DFT (r2SCAN) gives an O atom (neighbours Ga at 1.90 Å (which has 3 O), Zn at 1.97 Å (4 O), In at 2.19 Å (5 O), In at 2.32 Å (5 O); 2.32 Å from the defect) at an O vacancy (charge +1; the missing O was bonded to 1 In, 1 Ga and 2 Zn; nearest metals Ga at 1.6 Å, In at 2.1 Å, Zn at 2.5 Å, Zn at 2.5 Å and Zn at 3.7 Å) in amorphous InGaZnO₄ cooled from the melt at 3 K/ps (remark: a learned potential made the glass; this form is never the stable one in HSE06) an atomic s spin population ρs in the PAW sphere of 0.008 electrons and an on-site p spin magnetisation within the PAW radius of 0.052 electrons.